Calculated properties

Crystal & Space group & Case & Functional & Remark & Result \\
\hline
Ge$_{3}$C & P3m1 & (11$\bar{2}$0)-oriented surface, film thickness 9.1 Å & LDA & doubtful & density of states within about 0.2 eV of the Fermi level 0.146 states/eV per atom \\
4Hb-TaSe$_{2}$ & P6$_{3}$/mmc & atomically thin sheet, 1 layer thick & r²SCAN+D3(BJ) & - & density of states within about 0.2 eV of the Fermi level 0.580 states/eV per atom \\
Ta2ZrN3 & P-62m & (10-10) surface, 4.6 Å film & PBE & - & density of states within about 0.2 eV of the Fermi level 0.559 states/eV per atom \\
WTiC2 & - & (11-20) film, about 8 Å thick ({110} on the underlying cubic axes) & SCAN & - & density of states within about 0.2 eV of the Fermi level 0.456 states/eV per atom \\
RuAl & - & (110) thin film, thickness ~12 Å, Ti replacing the outermost Al atoms & PBE & - & density of states within about 0.2 eV of the Fermi level 0.622 states/eV per atom \\
Mg$_{2}$Sn$_{2}$As$_{3}$ & R3m & (11$\bar{2}$0)-oriented surface, film thickness 10.1 Å & PBE & - & density of states within about 0.2 eV of the Fermi level 0.157 states/eV per atom \\
B2 CoAl & Pm-3m & (110) surface, 7.9 Å film & LDA & - & density of states within about 0.2 eV of the Fermi level 0.676 states/eV per atom \\
CdI2-type FeBr$_{2}$ & - & atomically thin sheet, 3 layers thick & PBE & - & density of states within about 0.2 eV of the Fermi level 0.863 states/eV per atom; spin polarisation near the Fermi level -100 %; largest spin moment on one atom 3.384 μB \\
NaCl-type ScP & - & (001)-oriented surface, film thickness 13.3 Å & PBE & - & density of states within about 0.2 eV of the Fermi level 0.119 states/eV per atom \\
L12 Ni$_{3}$Fe & - & (111)-oriented surface, film thickness 10.2 Å & PBE & - & density of states within about 0.2 eV of the Fermi level 0.829 states/eV per atom; spin polarisation near the Fermi level -66.65 %; largest spin moment on one atom 3.003 μB \\
beta-Sn & - & (110)-oriented surface, film thickness 10.5 Å & LDA & doubtful & density of states within about 0.2 eV of the Fermi level 0.513 states/eV per atom \\
TiTa$_{2}$Ru$_{3}$ & P4/mmm & (101)-oriented surface, film thickness 5.8 Å & PBEsol & - & density of states within about 0.2 eV of the Fermi level 0.682 states/eV per atom \\
pyrite-type SiP2 & Pa-3 & (001) surface, 8.5 Å film & r2SCAN & - & density of states within about 0.2 eV of the Fermi level 0.059 states/eV per atom \\
MnCo & P$\bar{6}$m2 & (11$\bar{2}$0)-oriented surface, film thickness 8.5 Å & LDA & doubtful & density of states within about 0.2 eV of the Fermi level 1.925 states/eV per atom \\
PdTe2 & P-3m1 & - & rev-vdW-DF2 & - & density of states within about 0.2 eV of the Fermi level 0.505 states/eV per atom \\
VNbN$_{2}$ & P3m1 & (11$\bar{2}$0)-oriented surface, film thickness 4.7 Å & PBEsol & - & density of states within about 0.2 eV of the Fermi level 0.513 states/eV per atom \\
Sn$_{3}$Si & I$\bar{4}$2d & - & PBEsol & - & density of states within about 0.2 eV of the Fermi level 0.499 states/eV per atom \\
δ1-MoN & - & (11$\bar{2}$0)-oriented surface, film thickness 8.6 Å & PBEsol & - & density of states within about 0.2 eV of the Fermi level 0.607 states/eV per atom \\
L10 FePt & P4/mmm & (110)-oriented surface, film thickness 3.8 Å & WC & - & density of states within about 0.2 eV of the Fermi level 0.959 states/eV per atom; spin polarisation near the Fermi level -54.37 %; largest spin moment on one atom 3.075 μB \\
Pt$_{2}$GeSi & Pmc2$_{1}$ & (010)-oriented surface, film thickness 17.9 Å & LDA & - & density of states within about 0.2 eV of the Fermi level 0.368 states/eV per atom \\
AlB2-type TiB$_{2}$ & P6/mmm & (11$\bar{2}$0)-oriented surface, film thickness 10.6 Å & r2SCAN & - & density of states within about 0.2 eV of the Fermi level 0.434 states/eV per atom \\
bcc Fe & Im$\bar{3}$m & (110)-oriented surface, film thickness 4.0 Å & BLYP & - & density of states within about 0.2 eV of the Fermi level 1.271 states/eV per atom; spin polarisation near the Fermi level -70.14 %; largest spin moment on one atom 2.731 μB \\
Mg3Au & P63/mmc & (0001) surface, 17.1 Å film & PBEsol & - & density of states within about 0.2 eV of the Fermi level 0.343 states/eV per atom \\
Ru & - & (111) thin film, with a thickness of about 11 Å & PBE & - & density of states within about 0.2 eV of the Fermi level 1.262 states/eV per atom \\